the step from cyclo[CCH2CHCHCCHCHCH]* and O* (initial state) to cyclo[CCHCHCHCCHCHCH]* and OH* (final state) on the Rh(100) facet was studied in optB88-vdW//rev-vdW-DF2 (remark: the same calculation in rev-vdW-DF2 missed its lab check), where its Ea relative to separately adsorbed reactants equals 0.94 eV.